DFT results

1. CoTeBr [No. 12], 2D slab, number of layers: 3: r2SCAN+rVV10 theoretical Eg (direct) 0.982 eV
2. Ca2BN2F [No. 62]: HISS theoretical Eg (direct) 4.752 eV
3. In4GaAs4Sb(010) slab [No. 8], film 4.3 angstroms in thickness: HISS theoretical Eg (direct) 2.385 eV
4. Hf2CN4(11-20) slab [No. 164], film 5.3 angstroms in thickness: HISS+SOC theoretical Eg (direct) 3.344 eV